HISS predicts that Ga2ZnZr (P4/mmm, tetragonal) (external pressure of 1.5 GPa) (remark: without LO-TO splitting) has a highest phonon wavenumber at q = 0 (without LO–TO splitting) of 254 cm^-1.